{"compound": "hexagonal As3FeO9Rb", "space_group": "P-6c2, No. 188", "method": "PBE+U", "formation energy [eV per atom]": -1.8}
{"compound": "cubic ordered Ta0.5Nb0.5W", "space_group": "F-43m, No. 216", "method": "GGA-PBEsol", "formation energy [eV per atom]": -0.1}
{"compound": "rhombohedral Fe3Mn3O8", "space_group": "R-3m, No. 166", "method": "r²SCAN", "remark": "not the ground state; doubtful: it includes the strain energy of another functional's geometry", "formation energy [eV per atom]": -1.8}
{"compound": "monoclinic InN4ScY2", "space_group": "Cm, No. 8", "method": "DFT-LDA", "remark": "doubtful: it includes the strain energy of another functional's geometry", "formation energy [eV per atom]": -1.6}
{"compound": "trigonal BBi2Ga", "space_group": "P3m1, No. 156", "method": "PET-MAD-S 1.6 (machine-learned potential)", "formation energy [eV per atom]": 0.5}
{"compound": "tetragonal IPW4", "space_group": "P4mm, No. 99", "method": "rev-vdW-DF2", "formation energy [eV per atom]": 0.2}
{"compound": "monoclinic InSbSe3", "space_group": "C2/m, No. 12", "method": "PBE+D3(BJ)", "formation energy [eV per atom]": -0.4}
{"compound": "rhombohedral LiNaNbS6Sb", "space_group": "R3, No. 146", "method": "GGA-PBE", "formation energy [eV per atom]": -0.7}